Computed values

r²SCAN+rVV10 predicts that a surface Ru atom (bonded to 9 Ru, and to Si and I of the adsorbate; 0.1 Å above the adsorbate-free surface's top heavy atom) beside reacted SiI4 (split into Si (on Ru) and 4 × I (on Ru)) on adsorbate-free Ru (0001) facet (0.99 nm⁻² coverage) (remark: other products may be lower) has a Ru-Ru bond length (min) of 2.63 Å, a largest bonded Ru–Ru distance of 2.78 Å, a substrate–adsorbate bond distance d(Ru–Si) of 2.58 Å and a substrate–adsorbate bond distance d(Ru–I) of 2.73 Å.